Relaxed structures from a DFT study of these cases:
- tetrakis(dimethylamido)hafnium adsorbed on a full inhibitor layer of phenol (bound by phenol → C6H5O* + ½ H2; 2.7 per nm²) on bare W(110)
- the reaction Hf(NMe2)4 → C8H23HfN4* + H* (by C-H scission; Hf(NMe2)4 = tetrakis(dimethylamido)hafnium) at a full inhibitor layer of phenol (bound by phenol → C6H5O* + ½ H2; 2.7 per nm²) on bare W(110)
- the reaction Hf(NMe2)4 → Hf(NMe2)3* + NMe2* (Hf(NMe2)4 = tetrakis(dimethylamido)hafnium) at a full inhibitor layer of phenol (bound by phenol → C6H5O* + ½ H2; 2.7 per nm²) on bare W(110)
- the reaction [C6H5O]* + Hf(NMe2)4 → NMe2* + [C6H5O]Hf(NMe2)3* (Hf(NMe2)4 = tetrakis(dimethylamido)hafnium) at a full inhibitor layer of phenol (bound by phenol → C6H5O* + ½ H2; 2.7 per nm²) on bare W(110)
- tetrakis(dimethylamido)hafnium adsorbed on a full inhibitor layer of phenol (bound by phenol → C6H5O* + ½ H2; 2.7 per nm²), less one molecule per cell, on bare W(110)
- the reaction Hf(NMe2)4 → C8H23HfN4* + H* (by C-H scission; Hf(NMe2)4 = tetrakis(dimethylamido)hafnium) at a full inhibitor layer of phenol (bound by phenol → C6H5O* + ½ H2; 2.7 per nm²), less one molecule per cell, on bare W(110)

They can include metastable forms and reference structures, such as a clean host or a free molecule. Learned potentials proposed many of the starting structures, and made any amorphous part.

A slab (C32H44HfN4O4W84), relaxed in r2SCAN+rVV10 with the first 42 atoms held:
169
Lattice="12.9382 0 0 -5.9863 11.47 0 0 0 30" pbc="T T F"
W 3.862 0.273 6
W 11.586 0.819 6
W 6.373 1.365 6
W 1.159 1.912 6
W 8.883 2.458 6
W 3.669 3.004 6
W -1.545 3.55 6
W 6.179 4.096 6
W 0.965 4.643 6
W 8.69 5.189 6
W 3.476 5.735 6
W -1.738 6.281 6
W 5.986 6.827 6
W 0.772 7.374 6
W 8.497 7.92 6
W 3.283 8.466 6
W -1.931 9.012 6
W 5.793 9.558 6
W 0.579 10.104 6
W -4.635 10.651 6
W 3.09 11.197 6
W 0 0 8.235
W 7.724 0.546 8.235
W 2.51 1.092 8.235
W 10.235 1.639 8.235
W 5.021 2.185 8.235
W -0.193 2.731 8.235
W 7.531 3.277 8.235
W 2.317 3.823 8.235
W 10.042 4.37 8.235
W 4.828 4.916 8.235
W -0.386 5.462 8.235
W 7.338 6.008 8.235
W 2.124 6.554 8.235
W -3.09 7.101 8.235
W 4.635 7.647 8.235
W -0.579 8.193 8.235
W 7.145 8.739 8.235
W 1.931 9.285 8.235
W -3.283 9.832 8.235
W 4.441 10.378 8.235
W -0.772 10.924 8.235
W -1.751 6.265 10.433
W 5.97 6.819 10.438
W 0.769 7.39 10.441
W 3.28 8.465 10.449
W 0.598 10.111 10.429
W 3.858 0.274 10.482
W 11.596 0.837 10.477
W 6.393 1.365 10.476
W 1.157 1.924 10.496
W 8.894 2.469 10.47
W 3.653 3.005 10.476
W -1.544 3.537 10.481
W 6.161 4.089 10.489
W 0.972 4.631 10.498
W 8.675 5.173 10.471
W 3.482 5.727 10.481
W 8.488 7.933 10.471
W -1.928 9.014 10.474
W 5.794 9.555 10.467
W -4.617 10.671 10.469
W 3.095 11.201 10.477
W 7.747 0.589 12.621
W -0.429 5.472 12.552
W 7.291 6.013 12.62
W -0.549 8.179 12.563
W 7.189 8.727 12.608
W 4.485 10.405 12.627
W -5.947 11.412 12.619
W 2.57 1.073 12.734
W 10.235 1.61 12.656
W 5.031 2.225 12.708
W 2.205 3.84 12.737
W 9.98 4.438 12.692
W 4.736 4.928 12.713
W 2.103 6.551 12.71
W -3.061 7.126 12.703
W 4.642 7.677 12.668
W 1.96 9.268 12.685
W -0.707 10.884 12.651
W -0.206 2.71 12.794
W 7.516 3.272 12.772
W -3.229 9.802 12.775
H 0.04 5.682 14.444
O 11.362 2.041 14.451
N 0.834 3.637 14.545
H 0.464 0.346 14.592
C 5.909 0.589 14.635
C 8.03 7.074 14.612
C 3.814 9.084 14.555
C 8.171 4.591 14.744
C 3.787 6.627 14.707
C -2.244 10.912 14.719
C 3.792 1.901 14.82
C 5.23 1.884 14.827
O 7.55 3.414 14.812
C 7.368 5.796 14.783
C 2.335 6.635 14.843
C 4.56 7.842 14.833
C 1.653 7.929 14.773
C 2.369 9.181 14.836
O -3.018 9.827 14.806
C -0.813 10.821 14.846
H 6.968 0.595 14.95
C 3.014 0.685 14.871
C 9.605 4.613 14.903
C -2.744 5.92 14.942
C -3.473 7.13 14.877
H 7.476 7.969 14.933
H 4.369 9.986 14.864
C 0.013 4.722 15.044
O 4.398 5.402 15.013
H 0.626 7.92 15.145
C 12.496 0.059 15.189
H 3.345 2.81 15.201
H 6.366 5.73 15.176
C 11.441 0.98 15.285
H -0.981 4.348 15.261
H -1.749 6.037 15.328
H -3.053 8.008 15.344
H -0.368 9.961 15.329
H 5.753 2.665 15.358
H 10.065 3.769 15.407
H 5.464 7.864 15.434
H 1.949 5.855 15.481
H 2.011 9.98 15.48
H 2.229 0.559 15.609
H 1.38 1.87 15.557
C 1.017 2.852 15.77
H 0.404 5.135 15.992
H 7.511 9.864 16.084
C 6.644 10.514 16.139
C 10.464 0.81 16.271
H 9.624 1.497 16.295
H 0.066 2.749 16.306
H 1.712 3.372 16.446
Hf 4.696 5.263 17.116
H 7.787 6.102 17.073
C 5.684 10.36 17.128
C 4.599 11.239 17.183
H 4.786 1.411 17.346
H 3.116 7.609 17.317
H 7.034 2.278 17.392
H 1.457 7.047 17.525
H 3.411 2.484 17.583
N 5.297 3.433 17.683
H 7.335 3.961 17.831
H 7.687 7.711 17.788
H 5.771 9.557 17.848
C 4.436 2.287 17.908
C 7.418 6.654 17.936
H 3.842 11.113 17.949
C 6.675 3.111 18.013
N 2.945 5.625 18.047
C 2.466 6.996 17.954
N 5.986 6.49 18.115
H 1.083 4.773 18.574
H 7.962 6.302 18.824
C 2.118 4.841 18.939
H 2.432 7.469 18.946
H 4.411 2.019 18.974
H 2.506 3.828 19.046
H 6.774 2.82 19.068
C 5.595 7.125 19.366
H 5.876 8.188 19.387
H 4.522 7.053 19.536
H 2.082 5.294 19.94
H 6.103 6.65 20.218

A slab (C24H20O4W84), relaxed in r2SCAN+rVV10 with the first 42 atoms held:
132
Lattice="12.9382 0 0 -5.9863 11.47 0 0 0 25" pbc="T T F"
W 3.862 0.273 6
W 11.586 0.819 6
W 6.373 1.365 6
W 1.159 1.912 6
W 8.883 2.458 6
W 3.669 3.004 6
W -1.545 3.55 6
W 6.179 4.096 6
W 0.965 4.643 6
W 8.69 5.189 6
W 3.476 5.735 6
W -1.738 6.281 6
W 5.986 6.827 6
W 0.772 7.374 6
W 8.497 7.92 6
W 3.283 8.466 6
W -1.931 9.012 6
W 5.793 9.558 6
W 0.579 10.104 6
W -4.635 10.651 6
W 3.09 11.197 6
W 0 0 8.235
W 7.724 0.546 8.235
W 2.51 1.092 8.235
W 10.235 1.639 8.235
W 5.021 2.185 8.235
W -0.193 2.731 8.235
W 7.531 3.277 8.235
W 2.317 3.823 8.235
W 10.042 4.37 8.235
W 4.828 4.916 8.235
W -0.386 5.462 8.235
W 7.338 6.008 8.235
W 2.124 6.554 8.235
W -3.09 7.101 8.235
W 4.635 7.647 8.235
W -0.579 8.193 8.235
W 7.145 8.739 8.235
W 1.931 9.285 8.235
W -3.283 9.832 8.235
W 4.441 10.378 8.235
W -0.772 10.924 8.235
W 1.159 1.92 10.447
W -1.537 3.545 10.44
W 0.764 7.394 10.448
W 0.581 10.11 10.443
W 3.858 0.263 10.486
W 11.602 0.84 10.478
W 6.384 1.363 10.481
W 8.901 2.463 10.462
W 3.662 3.016 10.478
W 6.178 4.09 10.491
W 0.96 4.641 10.487
W 8.675 5.175 10.477
W 3.492 5.747 10.471
W -1.739 6.258 10.453
W 5.978 6.803 10.459
W 8.49 7.93 10.476
W 3.269 8.465 10.453
W -1.932 9.014 10.489
W 5.789 9.551 10.47
W -4.628 10.672 10.468
W 3.086 11.185 10.477
W 7.755 0.547 12.604
W 10.226 1.618 12.595
W 2.305 3.812 12.574
W -0.426 5.479 12.588
W -0.567 8.188 12.574
W 7.171 8.758 12.594
W 6.959 11.452 12.601
W 2.518 1.087 12.702
W 5.024 2.219 12.733
W 10.024 4.36 12.665
W 7.355 6.012 12.674
W 2.062 6.546 12.712
W -3.064 7.11 12.731
W 4.629 7.679 12.659
W 1.943 9.255 12.713
W 4.487 10.394 12.652
W -0.744 10.934 12.702
W -0.205 2.715 12.794
W 7.533 3.245 12.775
W 4.774 4.958 12.796
W -3.28 9.817 12.803
C 3.888 8.983 14.609
O -0.323 2.835 14.736
C -2.434 5.592 14.746
C 3.832 6.498 14.696
C 5.624 0.797 14.819
C 3.472 2.045 14.839
O 7.596 3.325 14.805
C 8.315 4.449 14.765
O 4.465 5.294 14.774
C 8.394 6.916 14.831
C 4.603 7.716 14.83
O -3.185 9.893 14.825
C -2.508 11.046 14.777
C 2.735 0.812 14.901
C 4.92 2.066 14.906
C 9.754 4.36 14.865
C 7.605 5.713 14.866
C 2.377 6.537 14.873
C -3.095 6.89 14.891
C 1.724 7.838 14.874
C 2.442 9.082 14.875
H 4.462 9.877 14.922
C -1.06 11.005 14.892
H 6.664 0.822 15.147
H -1.389 5.557 15.069
H 2.969 2.95 15.177
H 7.935 7.844 15.173
H 11.793 0.436 15.332
H 0.704 7.847 15.252
H 1.781 0.77 15.411
H 5.418 2.903 15.38
H 10.19 3.499 15.356
H 1.927 5.723 15.431
H 6.638 5.692 15.358
H -2.595 7.702 15.404
H 5.552 7.692 15.353
H -0.62 10.171 15.427
H 2.081 9.894 15.496
C -0.136 2.233 15.915
C 12.328 0.935 16.136
H 0.884 3.92 16.761
C 0.536 2.908 16.939
C 12.557 0.313 17.355
H 6.208 10.773 17.513
C 0.759 2.272 18.152
C 0.309 0.972 18.366
H 1.293 2.797 18.936
H 0.491 0.482 19.314

A slab (C32H44HfN4O4W84), relaxed in r2SCAN+rVV10 with the first 42 atoms held:
169
Lattice="12.9382 0 0 -5.9863 11.47 0 0 0 30" pbc="T T F"
W 3.862 0.273 6
W 11.586 0.819 6
W 6.373 1.365 6
W 1.159 1.912 6
W 8.883 2.458 6
W 3.669 3.004 6
W -1.545 3.55 6
W 6.179 4.096 6
W 0.965 4.643 6
W 8.69 5.189 6
W 3.476 5.735 6
W -1.738 6.281 6
W 5.986 6.827 6
W 0.772 7.374 6
W 8.497 7.92 6
W 3.283 8.466 6
W -1.931 9.012 6
W 5.793 9.558 6
W 0.579 10.104 6
W -4.635 10.651 6
W 3.09 11.197 6
W 0 0 8.235
W 7.724 0.546 8.235
W 2.51 1.092 8.235
W 10.235 1.639 8.235
W 5.021 2.185 8.235
W -0.193 2.731 8.235
W 7.531 3.277 8.235
W 2.317 3.823 8.235
W 10.042 4.37 8.235
W 4.828 4.916 8.235
W -0.386 5.462 8.235
W 7.338 6.008 8.235
W 2.124 6.554 8.235
W -3.09 7.101 8.235
W 4.635 7.647 8.235
W -0.579 8.193 8.235
W 7.145 8.739 8.235
W 1.931 9.285 8.235
W -3.283 9.832 8.235
W 4.441 10.378 8.235
W -0.772 10.924 8.235
W 1.143 1.924 10.432
W -1.559 3.54 10.445
W -1.735 6.255 10.45
W 5.986 6.809 10.444
W -4.626 10.663 10.45
W 3.878 0.264 10.472
W 11.6 0.829 10.458
W 6.381 1.362 10.48
W 8.866 2.446 10.511
W 3.651 3.017 10.472
W 6.178 4.093 10.503
W 0.95 4.64 10.493
W 8.692 5.178 10.47
W 3.484 5.74 10.473
W 0.771 7.397 10.46
W 8.498 7.931 10.463
W 3.268 8.46 10.452
W -1.911 9.021 10.487
W 5.79 9.545 10.457
W 0.607 10.145 10.486
W 3.078 11.18 10.496
W 2.448 1.088 12.606
W 10.246 1.633 12.591
W 2.296 3.784 12.616
W -0.425 5.454 12.584
W 7.362 6.044 12.637
W 4.652 7.645 12.645
W -0.55 8.211 12.575
W 7.201 8.754 12.591
W 4.512 10.337 12.603
W 6.946 11.433 12.576
W 5.024 2.229 12.68
W 7.467 3.308 12.743
W 10.006 4.398 12.715
W 4.781 4.935 12.74
W 2.076 6.506 12.723
W -3.033 7.137 12.703
W 1.961 9.238 12.741
W -0.24 2.726 12.771
W -3.283 9.841 12.757
W -0.758 10.999 12.756
W 7.794 0.52 12.907
H 10.005 2.1 14.524
C 2.913 2.162 14.614
C 8.275 7.213 14.627
C 3.9 8.953 14.571
O -0.206 2.477 14.726
C 3.953 6.478 14.731
C 2.308 0.857 14.813
C 4.364 2.265 14.784
C 8.116 4.729 14.784
C -2.617 5.815 14.769
C 7.493 6.021 14.842
C -3.215 7.137 14.84
C 4.669 7.724 14.81
O -3.396 9.958 14.791
C -2.827 11.163 14.757
N 8.405 0.699 14.867
C 5.163 1.087 14.852
C 9.559 4.588 14.874
O 4.625 5.288 14.884
H 6.417 6.105 14.937
C 2.5 6.453 14.889
C 1.794 7.713 14.892
H 7.82 8.169 14.924
C 2.459 8.987 14.866
H 4.454 9.854 14.891
C -1.376 11.218 14.892
H 10.52 0.399 14.972
H 2.332 3.028 14.966
O 7.311 3.663 15.04
C 9.739 1.164 15.115
H -1.601 5.765 15.142
H 1.313 0.744 15.225
H 6.147 1.264 15.235
H 4.737 3.134 15.298
H 0.778 7.691 15.281
H 5.604 7.779 15.347
H 0.255 4.934 15.41
H 2.092 5.62 15.448
H -2.728 7.932 15.389
H 9.954 3.819 15.523
H 2.081 9.746 15.524
H -0.94 10.474 15.554
C -0.224 2.934 15.97
H 0.951 11.166 16.031
C 7.798 0.348 16.149
H 9.876 1.558 16.128
C 0.04 4.281 16.251
H 7.476 1.238 16.706
H 12.291 1.007 16.823
H 3.105 4.293 16.817
Hf 6.163 4.726 16.753
H 2.543 11.297 16.781
H 8.698 2.917 16.902
C -0.468 2.055 17.038
H 6.388 8.527 17.123
H 2.973 2.595 17.287
H 7.666 7.317 17.372
N 5.711 6.554 17.541
H 4.034 7.843 17.514
C 3.404 3.565 17.573
C 0.033 4.744 17.558
N 4.847 3.496 17.694
C 6.671 7.627 17.696
H 0.239 5.792 17.754
C 8.786 3.415 17.862
H 9.788 3.866 17.929
H 3.677 6.159 17.921
N 7.739 4.401 18.007
C 4.414 6.954 18.044
H 4.883 1.452 18.221
C -0.468 2.53 18.341
H 2.937 3.858 18.524
C 5.211 2.43 18.608
C -0.223 3.874 18.613
H 8.73 2.646 18.652
H 6.745 7.942 18.748
H 6.29 2.398 18.76
H 4.46 7.206 19.115
H -0.658 1.841 19.156
C 7.856 5.023 19.315
H 8.818 5.546 19.425
H 7.049 5.732 19.485
H 4.732 2.565 19.589
H -0.225 4.235 19.633
H 7.812 4.262 20.109

A slab (C32H44HfN4O4W84), relaxed in r2SCAN+rVV10 with the first 42 atoms held:
169
Lattice="12.9382 0 0 -5.9863 11.47 0 0 0 30" pbc="T T F"
W 3.862 0.273 6
W 11.586 0.819 6
W 6.373 1.365 6
W 1.159 1.912 6
W 8.883 2.458 6
W 3.669 3.004 6
W -1.545 3.55 6
W 6.179 4.096 6
W 0.965 4.643 6
W 8.69 5.189 6
W 3.476 5.735 6
W -1.738 6.281 6
W 5.986 6.827 6
W 0.772 7.374 6
W 8.497 7.92 6
W 3.283 8.466 6
W -1.931 9.012 6
W 5.793 9.558 6
W 0.579 10.104 6
W -4.635 10.651 6
W 3.09 11.197 6
W 0 0 8.235
W 7.724 0.546 8.235
W 2.51 1.092 8.235
W 10.235 1.639 8.235
W 5.021 2.185 8.235
W -0.193 2.731 8.235
W 7.531 3.277 8.235
W 2.317 3.823 8.235
W 10.042 4.37 8.235
W 4.828 4.916 8.235
W -0.386 5.462 8.235
W 7.338 6.008 8.235
W 2.124 6.554 8.235
W -3.09 7.101 8.235
W 4.635 7.647 8.235
W -0.579 8.193 8.235
W 7.145 8.739 8.235
W 1.931 9.285 8.235
W -3.283 9.832 8.235
W 4.441 10.378 8.235
W -0.772 10.924 8.235
W 1.143 1.924 10.432
W -1.559 3.54 10.445
W -1.735 6.256 10.449
W 5.986 6.809 10.444
W -4.626 10.664 10.449
W 3.878 0.264 10.472
W 11.6 0.829 10.458
W 6.382 1.362 10.478
W 8.866 2.446 10.511
W 3.651 3.017 10.471
W 6.179 4.093 10.503
W 0.95 4.64 10.493
W 8.692 5.178 10.47
W 3.485 5.74 10.473
W 0.771 7.398 10.461
W 8.498 7.932 10.463
W 3.268 8.46 10.453
W -1.911 9.021 10.487
W 5.791 9.544 10.457
W 0.608 10.145 10.486
W 3.078 11.179 10.496
W 2.448 1.088 12.606
W 10.246 1.635 12.591
W 2.295 3.783 12.615
W -0.424 5.454 12.585
W 7.361 6.047 12.637
W 4.651 7.645 12.646
W -0.55 8.21 12.576
W 7.202 8.754 12.59
W 4.514 10.336 12.602
W 6.947 11.434 12.575
W 5.024 2.226 12.678
W 7.466 3.304 12.747
W 10.007 4.398 12.713
W 4.78 4.933 12.742
W 2.074 6.505 12.726
W -3.034 7.137 12.703
W 1.962 9.236 12.746
W -0.24 2.726 12.771
W -3.283 9.843 12.756
W -0.757 10.998 12.753
W 7.795 0.522 12.907
H 10.003 2.102 14.523
C 2.916 2.16 14.615
C 8.277 7.213 14.626
C 3.896 8.951 14.571
O -0.209 2.481 14.726
C 3.95 6.475 14.727
C 2.31 0.856 14.816
C 5.164 1.08 14.846
C 4.368 2.263 14.78
C 8.117 4.73 14.783
C -2.615 5.814 14.766
C 7.494 6.023 14.843
C -3.213 7.137 14.84
C 4.665 7.722 14.81
O -3.4 9.957 14.792
C -2.829 11.161 14.761
N 8.406 0.699 14.868
C 9.559 4.587 14.872
O 4.626 5.285 14.877
H 6.418 6.108 14.936
C 2.497 6.449 14.891
C 1.792 7.71 14.892
H 7.825 8.17 14.925
C 2.456 8.985 14.872
H 4.451 9.853 14.886
C -1.378 11.214 14.89
H 10.521 0.401 14.966
H 2.337 3.026 14.967
O 7.311 3.664 15.038
C 9.74 1.165 15.114
H -1.598 5.762 15.14
H 1.313 0.746 15.223
H 6.149 1.255 15.228
H 4.745 3.128 15.298
H 0.777 7.686 15.282
H 5.598 7.779 15.349
H 0.261 4.935 15.412
H -2.725 7.93 15.39
H 9.953 3.818 15.521
H 2.091 5.618 15.453
H 2.083 9.738 15.54
H -0.94 10.467 15.548
C -0.216 2.934 15.972
H 0.955 11.164 16.033
C 7.799 0.351 16.15
H 9.88 1.556 16.128
C 0.053 4.28 16.253
H 7.471 1.24 16.702
H 12.297 1.007 16.823
H 3.123 4.272 16.818
Hf 6.173 4.729 16.754
H 2.545 11.306 16.785
H 8.692 2.91 16.907
C -0.455 2.054 17.04
H 6.35 8.532 17.118
H 3.004 2.569 17.274
H 7.647 7.341 17.361
N 5.704 6.551 17.547
H 4.005 7.813 17.523
C 3.427 3.54 17.569
C 0.065 4.739 17.562
N 4.87 3.482 17.691
C 6.649 7.637 17.692
H 0.279 5.785 17.758
C 8.794 3.421 17.86
H 9.799 3.866 17.909
H 3.68 6.127 17.949
N 7.755 4.416 18.003
C 4.404 6.935 18.058
H 4.929 1.434 18.203
C -0.435 2.524 18.344
H 2.957 3.822 18.522
C 5.243 2.414 18.599
C -0.181 3.866 18.617
H 8.741 2.664 18.661
H 6.727 7.956 18.742
H 6.322 2.394 18.754
H 4.456 7.198 19.126
H -0.619 1.833 19.159
C 7.89 5.054 19.302
H 8.858 5.569 19.396
H 7.091 5.772 19.472
H 4.759 2.536 19.579
H -0.164 4.224 19.639
H 7.847 4.302 20.105

A slab (C26H39HfN4O3W84), relaxed in r2SCAN+rVV10 with the first 42 atoms held:
157
Lattice="12.9382 0 0 -5.9863 11.47 0 0 0 27.5" pbc="T T F"
W 3.862 0.273 6
W 11.586 0.819 6
W 6.373 1.365 6
W 1.159 1.912 6
W 8.883 2.458 6
W 3.669 3.004 6
W -1.545 3.55 6
W 6.179 4.096 6
W 0.965 4.643 6
W 8.69 5.189 6
W 3.476 5.735 6
W -1.738 6.281 6
W 5.986 6.827 6
W 0.772 7.374 6
W 8.497 7.92 6
W 3.283 8.466 6
W -1.931 9.012 6
W 5.793 9.558 6
W 0.579 10.104 6
W -4.635 10.651 6
W 3.09 11.197 6
W 0 0 8.235
W 7.724 0.546 8.235
W 2.51 1.092 8.235
W 10.235 1.639 8.235
W 5.021 2.185 8.235
W -0.193 2.731 8.235
W 7.531 3.277 8.235
W 2.317 3.823 8.235
W 10.042 4.37 8.235
W 4.828 4.916 8.235
W -0.386 5.462 8.235
W 7.338 6.008 8.235
W 2.124 6.554 8.235
W -3.09 7.101 8.235
W 4.635 7.647 8.235
W -0.579 8.193 8.235
W 7.145 8.739 8.235
W 1.931 9.285 8.235
W -3.283 9.832 8.235
W 4.441 10.378 8.235
W -0.772 10.924 8.235
W -1.536 3.539 10.446
W 0.764 7.398 10.449
W 0.578 10.114 10.444
W 3.854 0.268 10.488
W 11.588 0.814 10.463
W 6.383 1.366 10.483
W 1.152 1.918 10.453
W 8.902 2.462 10.467
W 3.66 3.021 10.481
W 6.182 4.09 10.493
W 0.975 4.663 10.478
W 8.683 5.171 10.483
W 3.495 5.749 10.472
W -1.737 6.258 10.455
W 5.981 6.803 10.458
W 8.492 7.929 10.478
W 3.269 8.466 10.45
W -1.932 9.015 10.49
W 5.791 9.549 10.474
W -4.629 10.67 10.471
W 3.083 11.186 10.481
W 7.754 0.554 12.613
W 10.234 1.62 12.615
W -0.211 2.71 12.6
W 2.299 3.817 12.592
W -0.413 5.466 12.592
W -0.565 8.188 12.576
W 7.173 8.758 12.597
W 6.953 11.452 12.618
W 2.498 1.1 12.721
W 5.02 2.227 12.733
W 10.048 4.353 12.703
W 7.35 6.013 12.672
W 2.06 6.546 12.71
W -3.057 7.108 12.733
W 4.625 7.682 12.661
W 1.941 9.26 12.715
W 4.478 10.395 12.651
W -0.748 10.939 12.701
W 7.538 3.248 12.787
W 4.77 4.965 12.794
W -3.281 9.824 12.801
C 3.843 8.988 14.605
C 3.805 6.501 14.694
C 5.64 0.796 14.802
C 3.5 2.064 14.815
O 7.583 3.349 14.817
C 8.284 4.485 14.776
O 4.444 5.3 14.775
C -2.491 5.668 14.773
C 8.318 6.955 14.809
C 4.569 7.724 14.828
O -3.184 9.91 14.827
C -2.503 11.063 14.769
C 2.745 0.835 14.905
C 4.949 2.073 14.899
C 9.725 4.419 14.892
C 7.554 5.737 14.867
C 2.35 6.533 14.871
C -3.169 6.954 14.894
C 1.686 7.829 14.86
C 2.397 9.078 14.871
H 4.408 9.885 14.918
C -1.055 11.009 14.887
H 6.68 0.811 15.131
H -1.45 5.671 15.1
H 7.84 7.878 15.143
H 3.013 2.978 15.155
H 0.663 7.831 15.233
H -0.449 3.77 15.282
H 6.578 5.704 15.341
H 5.449 2.899 15.388
H 10.166 3.579 15.416
H 1.901 5.718 15.43
H 5.508 7.705 15.368
H -2.688 7.778 15.405
H -0.626 10.174 15.431
H -5.417 10.579 15.43
H 1.823 0.812 15.474
H 0.221 2.158 15.531
H 2.026 9.886 15.493
H 5.897 11.201 15.759
H 8.909 0.594 15.898
C 0.061 3.124 16.022
H 1.052 3.577 16.198
C 6.729 10.634 16.196
H 6.374 9.6 16.355
H 9.075 2.151 16.712
C 8.937 1.085 16.89
N -0.693 2.968 17.24
H -1.601 4.886 17.307
H 3.646 9.976 17.287
H -3.758 10.567 17.348
H 7.946 0.952 17.351
N -5.757 11.252 17.425
N 9.988 0.561 17.726
C -0.938 4.238 17.898
C -4.633 10.557 18.012
H -0.001 4.791 18.072
C 3.761 10.66 18.141
Hf 11.872 1.179 18.156
H -4.87 9.5 18.213
H 4.597 10.282 18.746
H 2.854 10.576 18.758
H -1.417 4.081 18.869
H -4.351 11.023 18.959
H 1.057 2.15 19.685
N 12.088 1.389 20.158
C 0.429 1.94 20.561
H 10.265 0.722 20.936
H 0.314 2.888 21.108
H 0.992 1.25 21.206
C 11.22 1.124 21.281
H 11.012 2.038 21.856
H 11.665 0.398 21.977

A slab (C26H39HfN4O3W84), relaxed in r2SCAN+rVV10 with the first 42 atoms held:
157
Lattice="12.9382 0 0 -5.9863 11.47 0 0 0 27.5" pbc="T T F"
W 3.862 0.273 6
W 11.586 0.819 6
W 6.373 1.365 6
W 1.159 1.912 6
W 8.883 2.458 6
W 3.669 3.004 6
W -1.545 3.55 6
W 6.179 4.096 6
W 0.965 4.643 6
W 8.69 5.189 6
W 3.476 5.735 6
W -1.738 6.281 6
W 5.986 6.827 6
W 0.772 7.374 6
W 8.497 7.92 6
W 3.283 8.466 6
W -1.931 9.012 6
W 5.793 9.558 6
W 0.579 10.104 6
W -4.635 10.651 6
W 3.09 11.197 6
W 0 0 8.235
W 7.724 0.546 8.235
W 2.51 1.092 8.235
W 10.235 1.639 8.235
W 5.021 2.185 8.235
W -0.193 2.731 8.235
W 7.531 3.277 8.235
W 2.317 3.823 8.235
W 10.042 4.37 8.235
W 4.828 4.916 8.235
W -0.386 5.462 8.235
W 7.338 6.008 8.235
W 2.124 6.554 8.235
W -3.09 7.101 8.235
W 4.635 7.647 8.235
W -0.579 8.193 8.235
W 7.145 8.739 8.235
W 1.931 9.285 8.235
W -3.283 9.832 8.235
W 4.441 10.378 8.235
W -0.772 10.924 8.235
W 1.152 1.919 10.449
W -1.535 3.539 10.448
W 0.578 10.113 10.445
W 3.856 0.265 10.486
W 11.588 0.814 10.463
W 6.384 1.366 10.482
W 8.902 2.462 10.465
W 3.66 3.022 10.477
W 6.181 4.09 10.492
W 0.975 4.665 10.478
W 8.685 5.171 10.483
W 3.494 5.75 10.473
W -1.737 6.258 10.458
W 5.981 6.804 10.458
W 0.764 7.398 10.451
W 8.494 7.929 10.479
W 3.267 8.467 10.454
W -1.931 9.014 10.491
W 5.79 9.549 10.474
W -4.629 10.667 10.466
W 3.083 11.185 10.481
W 7.753 0.554 12.608
W 10.233 1.621 12.614
W -0.206 2.709 12.599
W 2.301 3.819 12.591
W -0.414 5.466 12.598
W -0.564 8.189 12.579
W 7.175 8.761 12.6
W 6.949 11.452 12.611
W 2.496 1.1 12.702
W 5.017 2.222 12.73
W 10.048 4.346 12.709
W 7.354 6.018 12.67
W 2.059 6.55 12.717
W -3.055 7.105 12.739
W 4.63 7.681 12.659
W 1.942 9.262 12.717
W 4.489 10.392 12.656
W -0.754 10.939 12.703
W 7.528 3.252 12.778
W 4.768 4.963 12.791
W -3.287 9.825 12.803
C 3.893 8.983 14.607
C 3.823 6.499 14.695
C 5.597 0.806 14.818
C 3.462 2.08 14.778
O 7.535 3.371 14.807
C 8.25 4.498 14.764
O 4.452 5.292 14.772
C -2.499 5.635 14.799
C 8.332 6.962 14.803
C 4.601 7.712 14.828
O -3.228 9.925 14.831
C -2.553 11.079 14.778
C 2.7 0.854 14.891
C 4.912 2.085 14.893
C 9.688 4.404 14.896
C 7.542 5.759 14.862
C 2.369 6.545 14.876
C -3.156 6.933 14.902
C 1.722 7.849 14.876
C 2.448 9.09 14.877
H 4.478 9.871 14.917
C -1.103 11.023 14.89
H 2.984 3.003 15.106
H -1.461 5.608 15.136
H 7.869 7.893 15.129
H 6.633 0.816 15.155
H 0.824 2.986 15.278
H 6.568 5.741 15.337
H 0.703 7.863 15.257
H 1.745 0.85 15.407
H 5.404 2.913 15.387
H 10.083 3.552 15.438
H 1.917 5.732 15.436
H 5.546 7.681 15.355
H -2.667 7.753 15.414
H -0.679 10.187 15.433
H 2.09 9.902 15.502
H -0.916 2.973 15.57
H 8.739 1.532 15.68
H 6.654 9.649 15.807
C 0.048 3.168 16.048
H 9.735 0.128 16.088
H 0.098 4.246 16.285
C 9.116 0.922 16.514
H -5.044 10.622 16.586
C 7.041 9.975 16.789
H 8.241 0.451 16.998
N 0.219 2.345 17.216
H 2.343 2.367 17.282
H 7.417 9.082 17.311
H 4.445 9.29 17.262
H 8.63 3.42 17.359
N 9.882 1.713 17.456
N 6.043 10.666 17.566
C 1.471 2.622 17.899
Hf 11.744 1.135 18.072
C 9.062 2.725 18.093
C 4.998 9.792 18.068
H 1.557 3.688 18.164
H 8.222 2.277 18.646
H 5.402 9.013 18.731
H 4.261 10.364 18.651
H 1.54 2.043 18.824
H 9.65 3.313 18.802
H -0.991 3.43 19.817
N 11.929 1.342 20.085
C -0.967 2.686 20.622
H 6.021 10.807 20.69
C 12.027 0.34 21.122
H -0.045 2.865 21.197
H 11.122 2.894 21.29
H 0.024 0.439 21.693
H 11.199 0.415 21.842
